According to DFT (r2SCAN), Sr2Au4Ga3Sn (P-4m2) has a resistivity–mean free path product along the worst axis of 49.4 ×10⁻¹⁶ Ω m². At the DFT (r2SCAN) level, Y2CuGe (P2_1/m) shows a resistivity–mean free path product along the worst axis of 42.4 ×10⁻¹⁶ Ω m² and a charge-current spin polarization P_j of 42 %. According to DFT (r2SCAN), La2Zn15Ga2 (R-3m) has a resistivity–mean free path product along the worst axis of 22.8 ×10⁻¹⁶ Ω m². At the DFT (r2SCAN) level, Ta5AlP2 (I4/mcm) shows a resistivity–mean free path product along the worst axis of 14.7 ×10⁻¹⁶ Ω m². At the DFT (r2SCAN) level, θ-CuAl2 (I4/mcm) shows a resistivity–mean free path product along the worst axis of 8.49 ×10⁻¹⁶ Ω m². At the DFT (r2SCAN) level, Nb2Si (I4/mcm) shows a resistivity–mean free path product along the worst axis of 20.5 ×10⁻¹⁶ Ω m². At the DFT (r2SCAN) level, Hf4GaGe7 (I-4m2) shows a resistivity–mean free path product along the worst axis of 68.7 ×10⁻¹⁶ Ω m². At the DFT (r2SCAN) level, Y4ScSe4 (I4/m) shows a resistivity–mean free path product along the worst axis of 24.5 ×10⁻¹⁶ Ω m². At the DFT (r2SCAN) level, Sc6SbO12 (R-3) shows a resistivity–mean free path product along the worst axis of 126 ×10⁻¹⁶ Ω m² and a charge-current spin polarization P_j of -100 %. At the DFT (r2SCAN) level, Rh2MnGe (P4/mmm) shows a resistivity–mean free path product along the worst axis of 31.0 ×10⁻¹⁶ Ω m² and a charge-current spin polarization P_j of 33 %. According to DFT (r2SCAN), ScCuSi (P-62m) has a resistivity–mean free path product along the worst axis of 61.7 ×10⁻¹⁶ Ω m². At the r2SCAN+rVV10 level, ordered YSb0.25As0.5P0.25 (P2/m) shows a resistivity–mean free path product along the worst axis of 136 ×10⁻¹⁶ Ω m².